Calculated properties

formula & space group & theory & net magnetization [μB per atom] \\
\hline
Ti$_{4}$CoGe & No. 124 & r2SCAN & 0.00 \\